According to PET-OMat-S (machine-learned potential), a neutral Pd-on-Sc antisite in Sc3Rh2PdGa3 (space group P31m) (27-atom cell, from the pure elements) has an E_f of 1.27 eV.
According to r2SCAN meta-GGA, neutral tellurium on the selenium site (site 1 of 3) in CdZn6Se3Te4 (space group R3m) (42-atom cell, from the pure elements) has an E_f of 0.43 eV.
According to r2SCAN meta-GGA, neutral silver on the gallium site in Sr2AgGa (space group P4/mmm) (32-atom cell, from the pure elements) has an E_f of 0.22 eV.
At the HSE06 hybrid DFT level, a neutral indium monovacancy (site 2 of 3) in ordered In0.375Ga0.5Al0.125As (space group Cm) (32-atom cell, from the pure elements) (remark: doubtful: it includes the strain energy of another functional's geometry) shows an E_f of 3.99 eV.
According to r2SCAN meta-GGA, a neutral niobium monovacancy in TiTa2NbMo4 (space group R-3m) (32-atom cell, from the pure elements) has an E_f of 4.27 eV.
According to AM05, a neutral sulfur monovacancy (site 4 of 4) in Cu4MnSi2S7 (space group P1) (28-atom cell, from the pure elements) (remark: doubtful: it includes the strain energy of another functional's geometry) has an E_f of 2.71 eV.
At the MACE-MPA-0 (machine-learned potential) level, a neutral tin monovacancy (site 2 of 4) in ordered SnS1.25Te0.75 (space group Pm) (24-atom cell, from the pure elements) (remark: doubtful: it includes the strain energy of another functional's geometry) shows an E_f of 1.72 eV.
According to r2SCAN meta-GGA, a neutral aluminum monovacancy (site 2 of 3) in Ba2Ag3ZnAl4 (space group P-4m2) (40-atom cell, from the pure elements) has an E_f of 0.77 eV.
According to AM05, a neutral aluminum monovacancy in Ti2Al (space group P-62m) (36-atom cell, Al-rich) (remark: doubtful: it includes the strain energy of another functional's geometry) has an E_f of 3.56 eV.
According to r2SCAN+rVV10, a neutral tin monovacancy (site 3 of 4) in CdSn7O8 (space group Pmm2) (32-atom cell, from the pure elements) has an E_f of 2.22 eV.
At the rev-vdW-DF2 level, a neutral native silicon interstitial in ordered Ge0.6Si0.4 (space group Imm2) (30-atom cell, Ge-rich) (remark: doubtful: it includes the strain energy of another functional's geometry) shows an E_f of 3.79 eV.
At the r2SCAN+SOC level, neutral gallium on the arsenic site (next to 2 Ga and 2 In) in ordered In0.25Ga0.5Al0.25As (space group Amm2) (64-atom cell, from the pure elements) (remark: doubtful: it includes the strain energy of another functional's geometry) shows an E_f of 2.16 eV.
At the PET-OMAD-S (machine-learned potential) level, a neutral yttrium monovacancy (16-fold site) in Y4Ni2InSn4 (space group P-1) (33-atom cell, from the pure elements) shows an E_f of 2.99 eV.
At the DFT-LDA level, a neutral oxygen monovacancy (next to 2 Cd and 2 Zn) in ordered Cd0.5Zn0.5O (space group Cmmm) (32-atom cell, from the pure elements) (remark: doubtful: it includes the strain energy of another functional's geometry) shows an E_f of 3.27 eV.
At the GGA-PBEsol level, a neutral Ti vacancy in SrTiO3 (space group R-3c) (40-atom cell, from the pure elements) shows an E_f of 15.21 eV.
According to HSE06 hybrid DFT, neutral aluminum on the calcium site in Ca2Rh3Al (space group R-3m) (24-atom cell, from the pure elements) (remark: doubtful: it includes the strain energy of another functional's geometry) has an E_f of 0.21 eV.
According to r2SCAN meta-GGA, a neutral Ir-on-Pd antisite (4-fold site) in Ca2IrPd3Ga4 (space group P-4m2) (30-atom cell, from the pure elements) has an E_f of 0.28 eV.
At the optB88-vdW level, a neutral Sr vacancy (next to 4 Rh and 4 Si) in Sr2Rh2GeSi (space group P4mm) (24-atom cell, from the pure elements) (remark: doubtful: it includes the strain energy of another functional's geometry) shows an E_f of 2.57 eV.
At the PET-OMat-S (machine-learned potential) level, a neutral platinum monovacancy (site 2 of 3) in ZrPt5Zn4 (space group P4/mmm) (40-atom cell, from the pure elements) shows an E_f of 2.08 eV.
At the GGA-PBEsol level, a neutral tellurium monovacancy (site 1 of 4) in Th7Te12 (space group P-6) (38-atom cell, Te-rich) shows an E_f of 2.62 eV.
According to HSE06+D3(BJ), a neutral In-on-Hf antisite (site 1 of 2) in CuInHf2O6 (space group R3) (40-atom cell, from the pure elements) (remark: doubtful: it includes the strain energy of another functional's geometry) has an E_f of 6.63 eV.
At the DFT-LDA level, a neutral strontium monovacancy in Sr2Pt6BP (space group R-3m) (30-atom cell, from the pure elements) (remark: doubtful: it includes the strain energy of another functional's geometry) shows an E_f of 5.10 eV.
According to HSE06 hybrid DFT, a neutral Ni interstitial in K3NiO2 (space group P41212) (24-atom cell, from the pure elements) (remark: doubtful: it includes the strain energy of another functional's geometry) has an E_f of 1.83 eV.
At the optB88-vdW level, a neutral C interstitial in CaRhAl11 (space group P-1) (26-atom cell, from the pure elements) (remark: doubtful: it includes the strain energy of another functional's geometry) shows an E_f of 0.16 eV.